Calculated properties

hydroxylated α-cristobalite SiO2(101) (single silanols, 4.9 OH/nm²), band of the symmetric C-H stretch of CH2 bonded to two C (one mode per cell) at the reacting site after the step O-H* + Ru(EtCp)(dmpd) → O-Ru(EtCp)* + Hdmpd (dmpd = 2,4-dimethylpentadienyl), 1.6 nm² per periodic cell by GGA-PBEsol (remark: the product may have lower forms) → average bond length for the stretching mode 1.109 angstrom
H-covered Si(001)-2×1, band of the Ge-H stretch of GeH2 bonded to two Si (the lower in wavenumber of 2 such; one mode per cell) at the reacting site before the step H* + H* → H2(g) (with one atom from each of two neighbouring top atoms that aren't dimerised (SiH-H and GeH-H); each site atom also has an outer H), 2.4 nm² cell by rev-vdW-DF2 → average bond length for the stretching mode 1.552 angstrom